We ran HSE06 on r2SCAN geometries on an In atom (neighbours O at 2.05, 2.10, 2.11, 2.13 and 2.14 Å; nearest metal In at 3.19 Å; 3.24 Å from the defect) at interstitial H (charge 0; as H on metal; nearest metals Zn at 1.8 Å, Ga at 3.1 Å, Zn at 3.2 Å, In at 3.2 Å and In at 3.3 Å) in underdense amorphous InGaZnO4 of density 5.24 g/cm³ (remark: a learned potential made the glass; this form is never the stable one in HSE06) and found that its s-like net spin within the atom's PAW radius is -0.001 electrons, its spin-up minus spin-down p occupancy of the atom's PAW sphere is -0.001 electrons and its local d spin magnetization in the PAW sphere is 0.000 electrons.